Simulation summary

transition-state theory on r2SCAN+rVV10 (no better than guessing on published processes) predicts that the initial uptake of bis(2,4-dimethylpentadienyl)ruthenium after the inhibitor bis(dimethylamino)dimethylsilane (100 Pa; a full layer wherever it stays) on pristine Ru(0001) compared with an amorphous Si₃N₄ surface carrying 4.3 NH₂ and 4.3 NH groups per nm² (precursor at 10 Pa) (remark: this method missed its lab check on sticking probabilities; first steps on ideal surfaces, not a film's selectivity; one patch of a glass that a learned potential made; the slab has a lower form; this approach missed its lab check on selectivity; uptake on Ru(0001) may be too high) has a log10 of the ratio of the uptake rate on Ru(0001) to that on Si₃N₄ at 150 °C of -7.3, a log10 of the ratio of the uptake rate on Ru(0001) to that on Si₃N₄ at 250 °C of -7.6 and a log10 of the ratio of the uptake rate on Ru(0001) to that on Si₃N₄ at 350 °C of -7.4. r2SCAN+SOC + Boltzmann transport with a constant mean free path gives LuRu₂Si₂ (#139) (r2SCAN structure) (remark: the same calculation in r2SCAN missed its lab check) a low-field ordinary Hall constant at 295 K for a field applied along the a direction (positive if hole-like) of 1.86 ×10⁻¹⁰ m³/C, an initial slope dρ_H/dB of the ordinary Hall resistivity at 295 K for B ∥ c (negative if electron-like) of 0.983 ×10⁻¹⁰ m³/C and an orientation-averaged normal Hall coefficient at 295 K (low field, negative for n-type conduction) of 1.57 ×10⁻¹⁰ m³/C. transition-state theory on optB88-vdW//r2SCAN+rVV10 gives H2 adsorbed on a full inhibitor layer of hexamethyldisilazane (bound by SiMe3(NHSiMe3) + H* → SiC3H9* + SiC3H11N; 0.7 per nm²) on methylated amorphous SiO2 (a model of SiOCH), with 2.8 Si-CH3 and 1.4 OH per nm² (1.45 nm² cell) (remark: r2SCAN+rVV10 missed its lab check on layers' densities and losses; one patch of a glass that a learned potential made; the slab may have a lower form) a log10 of the rate coefficient for molecular desorption in s⁻¹ at 150 °C of 12.6, a log10 of the rate coefficient for molecular desorption in s⁻¹ at 250 °C of 12.6, a log10 of the rate coefficient for molecular desorption in s⁻¹ at 350 °C of 12.7 and a log10 of the rate coefficient for molecular desorption in s⁻¹ at 450 °C of 12.6. harmonic transition-state theory on r2SCAN+rVV10//rev-vdW-DF2 predicts that the reaction MoO2Cl2* → MoO2Cl* + Cl* on Mo(110) precovered with 6.2 O per nm² (1.12 nm² cell) (remark: the same calculation in rev-vdW-DF2 missed its lab check on clean surfaces' barriers; the layer rearranges into a higher form than its reference, and a lower one may exist; an adsorbed state may be short-lived; it may split as it lands; no saddle, and the path may rise further; may be too fast, as any rise to the separated fragments isn't counted) has a 200 °C forward rate constant, log10(k/s⁻¹) of 12.1, a 300 °C forward rate constant, log10(k/s⁻¹) of 12.2 and a 400 °C forward rate constant, log10(k/s⁻¹) of 12.2. DFT-r2SCAN gives C on Si's site next to a vacancy of Si in diamond cubic Si (Fd-3m) (in the lowest form on its migration path) (remark: a rival form or path lies close; this method missed its lab check) a lowest principal elastic dipole moment at charge -1 and E_F = E_v (positive sign: defect expands the lattice) of -34.2 eV, an intermediate principal double-force moment of the defect (elastic dipole, positive = expansive), charge -1, Fermi level at the top of the valence band of -18.3 eV and a largest principal value of the elastic dipole tensor in charge state -1 with the Fermi level at the VBM (positive for lattice expansion) of -4.3 eV. ωB97M-V//ωB97X-D3(BJ) gives gaseous C2H5Cl (name: chloroethane) (remark: not checked against measurements) an adiabatic EA (anion relaxes to weakly associated fragments) of 0.17 eV. r2SCAN+SOC predicts that Li2PdGa (F-43m) (r2SCAN structure) has a ρ₀λ product (constant mean free path approximation) of 8.29 ×10⁻¹⁶ Ω m². PBE0-D3(BJ) gives the gas-phase reaction HfF2Cl2 → HfFCl2 + F a d_reactant(Hf-F), leaving ligand of 1.876 angstrom, a total Mayer-Wiberg bond order to the leaving ligand of 0.88, a compliance-based force constant of the bond that breaks of 447 N/m, a Σq_Bader over the atoms of the leaving ligand, reactant state of -0.69 e and a D_e to unrelaxed fragments of 675 kJ/mol.